Calculated properties

a V_O complex with 2 N replacing 2 neighboring O, near the a-SiO2/a-InGaZnO4 interface (0.3 Å into the amorphous SiO2 from interface 1) was studied in DFT-HSE06 (remark: one site in one model; one charge is only metastable; the defect moves or rebonds away from this site; includes a wider rearrangement of the stack; this method missed its lab check), where its Fermi level above the amorphous InGaZnO4 VBM at which charge states 0 and -1 have equal formation energy equals 4.96 eV and its Fermi level above the amorphous InGaZnO4 VBM at which charge states 0 and -2 have equal formation energy equals 3.76 eV.

Within DFT-r2SCAN, interstitial O near the interface of amorphous HfO2 on amorphous InGaZnO4 (0.7 Å into the amorphous InGaZnO4 from interface 1, bonded to 1 In + 1 O at charge +1, bonded to 1 Ga + 1 In + 1 Zn at charge -2) (remark: one site in one model; the glass itself may hold the carrier; the same calculation in HSE06 missed its lab check) is found to have a Fermi level above the amorphous InGaZnO4 VBM at which charge states +1 and 0 have equal formation energy of 0.56 eV.